DFT results

According to r2SCAN, Si2BP in No. 115 has an incompressibility of 125 GPa.